{"compound": "monoclinic Sr₂CoWO₆", "method": "r2SCAN+U", "band gap pressure coefficient [meV/GPa]": -26.4, "calculated change in band gap per unit volumetric strain [eV]": 3.93, "calculated hydrostatic deformation potential of the lowest direct gap (dE/d ln V) [eV]": 3.94, "logarithmic derivative of the magnetic moment with respect to volume": 0.00, "hydrostatic bulk modulus [GPa]": 149}
{"compound": "K₂HgS₂", "space_group": "Pbcm, #57", "method": "r2SCAN+rVV10", "band gap pressure coefficient [meV/GPa]": 7.8, "calculated change in band gap per unit volumetric strain [eV]": -0.14, "calculated hydrostatic deformation potential of the lowest direct gap (dE/d ln V) [eV]": -0.14, "hydrostatic bulk modulus [GPa]": 18.4}
{"compound": "AuPO₄", "space_group": "C2/c, #15", "method": "r2SCAN", "band gap pressure coefficient [meV/GPa]": 90.9, "calculated change in band gap per unit volumetric strain [eV]": -2.19, "calculated hydrostatic deformation potential of the lowest direct gap (dE/d ln V) [eV]": -2.25, "hydrostatic bulk modulus [GPa]": 24.1}
{"compound": "K2BaCu(NO2)6", "space_group": "Fmmm", "method": "r2SCAN", "band gap pressure coefficient [meV/GPa]": -39.3, "calculated change in band gap per unit volumetric strain [eV]": 1.19, "calculated hydrostatic deformation potential of the lowest direct gap (dE/d ln V) [eV]": 1.12, "logarithmic derivative of the magnetic moment with respect to volume": 0.00, "hydrostatic bulk modulus [GPa]": 30.3}
{"compound": "C₁₀H₁₆O₁₀Zn", "space_group": "P-1, #2", "method": "r2SCAN+rVV10", "band gap pressure coefficient [meV/GPa]": -56.7, "calculated change in band gap per unit volumetric strain [eV]": 1.05, "calculated hydrostatic deformation potential of the lowest direct gap (dE/d ln V) [eV]": 1.95, "hydrostatic bulk modulus [GPa]": 18.5}
{"compound": "MnN₂O₂", "space_group": "P2₁/m, #11", "method": "r2SCAN+rVV10", "band gap pressure coefficient [meV/GPa]": -12.2, "calculated change in band gap per unit volumetric strain [eV]": 0.09, "calculated hydrostatic deformation potential of the lowest direct gap (dE/d ln V) [eV]": 0.16, "logarithmic derivative of the magnetic moment with respect to volume": 0.02, "hydrostatic bulk modulus [GPa]": 7.7}
{"compound": "BaEu2ZnO5", "space_group": "Pnma", "method": "r2SCAN", "band gap pressure coefficient [meV/GPa]": -1.7, "calculated change in band gap per unit volumetric strain [eV]": 0.21, "calculated hydrostatic deformation potential of the lowest direct gap (dE/d ln V) [eV]": 0.11, "logarithmic derivative of the magnetic moment with respect to volume": 0.14, "hydrostatic bulk modulus [GPa]": 125}
{"compound": "CaPd₂F₈", "space_group": "C2/m, #12", "method": "r2SCAN", "band gap pressure coefficient [meV/GPa]": -10.9, "calculated change in band gap per unit volumetric strain [eV]": 0.45, "calculated hydrostatic deformation potential of the lowest direct gap (dE/d ln V) [eV]": 0.41, "logarithmic derivative of the magnetic moment with respect to volume": 0.36, "hydrostatic bulk modulus [GPa]": 41.4}
{"compound": "cubic HfO2", "space_group": "Fm-3m", "method": "r2SCAN", "band gap pressure coefficient [meV/GPa]": 9.9, "calculated change in band gap per unit volumetric strain [eV]": -2.69, "calculated hydrostatic deformation potential of the lowest direct gap (dE/d ln V) [eV]": -2.69, "hydrostatic bulk modulus [GPa]": 271, "experiment": "HfO2 (PbCl2 type, Pnma): bulk modulus 340 GPa"}
{"compound": "K₂Zn₃O₄", "space_group": "C2/c, #15", "method": "r2SCAN", "band gap pressure coefficient [meV/GPa]": 49.1, "calculated change in band gap per unit volumetric strain [eV]": -2.91, "calculated hydrostatic deformation potential of the lowest direct gap (dE/d ln V) [eV]": -2.91, "hydrostatic bulk modulus [GPa]": 59.3}
{"compound": "ReTeS", "space_group": "F-43m, #216", "method": "r2SCAN", "band gap pressure coefficient [meV/GPa]": 24.5, "calculated change in band gap per unit volumetric strain [eV]": -1.97, "calculated hydrostatic deformation potential of the lowest direct gap (dE/d ln V) [eV]": -0.30, "hydrostatic bulk modulus [GPa]": 80.3}
{"compound": "LiMgVO₄", "space_group": "Cmcm, #63", "method": "r2SCAN", "band gap pressure coefficient [meV/GPa]": -13.8, "calculated change in band gap per unit volumetric strain [eV]": 1.44, "calculated hydrostatic deformation potential of the lowest direct gap (dE/d ln V) [eV]": 0.76, "hydrostatic bulk modulus [GPa]": 104}
{"compound": "CsBa₂Br₅", "space_group": "P2₁/c, #14", "method": "r2SCAN+rVV10", "band gap pressure coefficient [meV/GPa]": -83.9, "calculated change in band gap per unit volumetric strain [eV]": 1.64, "calculated hydrostatic deformation potential of the lowest direct gap (dE/d ln V) [eV]": 1.64, "hydrostatic bulk modulus [GPa]": 19.5}
{"compound": "BaAg₂O₂", "space_group": "I4₁/amd, #141", "method": "r2SCAN", "band gap pressure coefficient [meV/GPa]": 3.1, "calculated change in band gap per unit volumetric strain [eV]": -0.18, "calculated hydrostatic deformation potential of the lowest direct gap (dE/d ln V) [eV]": -0.18, "hydrostatic bulk modulus [GPa]": 59.2}
{"compound": "CaMn₂As₂", "space_group": "P-3m1, #164", "method": "r2SCAN", "band gap pressure coefficient [meV/GPa]": -44.4, "calculated change in band gap per unit volumetric strain [eV]": 2.60, "calculated hydrostatic deformation potential of the lowest direct gap (dE/d ln V) [eV]": 2.32, "logarithmic derivative of the magnetic moment with respect to volume": 0.29, "hydrostatic bulk modulus [GPa]": 58.5}
{"compound": "Sr₂AgAs", "space_group": "Fm-3m, #225", "method": "r2SCAN+rVV10", "band gap pressure coefficient [meV/GPa]": -19.8, "calculated change in band gap per unit volumetric strain [eV]": 0.85, "calculated hydrostatic deformation potential of the lowest direct gap (dE/d ln V) [eV]": -1.76, "hydrostatic bulk modulus [GPa]": 43.2}
{"compound": "Ag2Pd(SO4)2", "space_group": "P-1", "method": "r2SCAN", "band gap pressure coefficient [meV/GPa]": -74.7, "calculated change in band gap per unit volumetric strain [eV]": 2.25, "calculated hydrostatic deformation potential of the lowest direct gap (dE/d ln V) [eV]": 0.61, "hydrostatic bulk modulus [GPa]": 30.1}
{"compound": "Bi₁₄O₁₆(SeO₄)₅", "space_group": "C2, #5", "method": "r2SCAN", "band gap pressure coefficient [meV/GPa]": -18.5, "calculated change in band gap per unit volumetric strain [eV]": 1.40, "calculated hydrostatic deformation potential of the lowest direct gap (dE/d ln V) [eV]": 1.39, "hydrostatic bulk modulus [GPa]": 75.8}
{"compound": "SrSc2Te4", "space_group": "Pnma", "method": "r2SCAN+rVV10", "band gap pressure coefficient [meV/GPa]": -60.9, "calculated change in band gap per unit volumetric strain [eV]": 3.01, "calculated hydrostatic deformation potential of the lowest direct gap (dE/d ln V) [eV]": 3.01, "hydrostatic bulk modulus [GPa]": 49.4}
{"compound": "Ga₅O₇(OH)", "space_group": "P6₃mc, #186", "method": "r2SCAN", "band gap pressure coefficient [meV/GPa]": 51.0, "calculated change in band gap per unit volumetric strain [eV]": -9.82, "calculated hydrostatic deformation potential of the lowest direct gap (dE/d ln V) [eV]": -9.82, "hydrostatic bulk modulus [GPa]": 193}
{"compound": "Y₃Au₃Sb₄", "space_group": "I-43d, #220", "method": "r2SCAN", "band gap pressure coefficient [meV/GPa]": 0.0, "calculated change in band gap per unit volumetric strain [eV]": 0.00, "calculated hydrostatic deformation potential of the lowest direct gap (dE/d ln V) [eV]": -1.30, "hydrostatic bulk modulus [GPa]": 86.2}
{"compound": "Sr₃Al₂O₅Cl₂", "space_group": "P2₁2₁2₁, #19", "method": "r2SCAN", "band gap pressure coefficient [meV/GPa]": 58.1, "calculated change in band gap per unit volumetric strain [eV]": -5.02, "calculated hydrostatic deformation potential of the lowest direct gap (dE/d ln V) [eV]": -5.02, "hydrostatic bulk modulus [GPa]": 86.4}
{"compound": "Ba₂MnZrS₅", "space_group": "Cmc2₁, #36", "method": "r2SCAN+rVV10", "band gap pressure coefficient [meV/GPa]": -52.3, "calculated change in band gap per unit volumetric strain [eV]": 2.56, "calculated hydrostatic deformation potential of the lowest direct gap (dE/d ln V) [eV]": 2.66, "logarithmic derivative of the magnetic moment with respect to volume": 0.09, "hydrostatic bulk modulus [GPa]": 48.9}
{"compound": "CdFe₂Br₈", "space_group": "C2/m, #12", "method": "r2SCAN+U+rVV10", "band gap pressure coefficient [meV/GPa]": -147, "calculated change in band gap per unit volumetric strain [eV]": 1.65, "calculated hydrostatic deformation potential of the lowest direct gap (dE/d ln V) [eV]": 1.45, "logarithmic derivative of the magnetic moment with respect to volume": 0.05, "hydrostatic bulk modulus [GPa]": 11.2}
{"compound": "Cs₃Mo₂Cl₉", "space_group": "P6₃/mmc, #194", "method": "r2SCAN+U+rVV10", "band gap pressure coefficient [meV/GPa]": -55.9, "calculated change in band gap per unit volumetric strain [eV]": 0.89, "calculated hydrostatic deformation potential of the lowest direct gap (dE/d ln V) [eV]": 0.89, "logarithmic derivative of the magnetic moment with respect to volume": 0.07, "hydrostatic bulk modulus [GPa]": 16.0}
{"compound": "Ba3Ni6V2O8(AsO4)4", "space_group": "P1", "method": "r2SCAN+U", "band gap pressure coefficient [meV/GPa]": 1.2, "calculated change in band gap per unit volumetric strain [eV]": -0.07, "logarithmic derivative of the magnetic moment with respect to volume": 0.02, "hydrostatic bulk modulus [GPa]": 58.2}
{"compound": "Ti₁₁O₁₈", "space_group": "P1, #1", "method": "r2SCAN+U", "band gap pressure coefficient [meV/GPa]": -23.4, "calculated change in band gap per unit volumetric strain [eV]": 4.00, "logarithmic derivative of the magnetic moment with respect to volume": 0.78, "hydrostatic bulk modulus [GPa]": 171}
{"compound": "BaCa2RhO5", "space_group": "Immm", "method": "r2SCAN", "band gap pressure coefficient [meV/GPa]": -3.8, "calculated change in band gap per unit volumetric strain [eV]": 0.49, "calculated hydrostatic deformation potential of the lowest direct gap (dE/d ln V) [eV]": -0.15, "logarithmic derivative of the magnetic moment with respect to volume": 0.88, "hydrostatic bulk modulus [GPa]": 130}
{"compound": "Y2Pd2O5", "space_group": "P42/m", "method": "r2SCAN", "band gap pressure coefficient [meV/GPa]": 10.4, "calculated change in band gap per unit volumetric strain [eV]": -1.62, "calculated hydrostatic deformation potential of the lowest direct gap (dE/d ln V) [eV]": -1.79, "hydrostatic bulk modulus [GPa]": 156}
{"compound": "Na₃Gd(CO₃)₃", "space_group": "Ama2, #40", "method": "r2SCAN", "band gap pressure coefficient [meV/GPa]": 72.0, "calculated change in band gap per unit volumetric strain [eV]": -4.79, "logarithmic derivative of the magnetic moment with respect to volume": 0.01, "hydrostatic bulk modulus [GPa]": 66.6}
{"compound": "AgV₃O₈", "space_group": "C2/m, #12", "method": "r2SCAN", "band gap pressure coefficient [meV/GPa]": -83.7, "calculated change in band gap per unit volumetric strain [eV]": 2.63, "hydrostatic bulk modulus [GPa]": 31.4}
{"compound": "Cu₂InBS₄", "space_group": "I-4, #82", "method": "r2SCAN", "band gap pressure coefficient [meV/GPa]": 58.9, "calculated change in band gap per unit volumetric strain [eV]": -5.42, "calculated hydrostatic deformation potential of the lowest direct gap (dE/d ln V) [eV]": -4.68, "hydrostatic bulk modulus [GPa]": 92.0}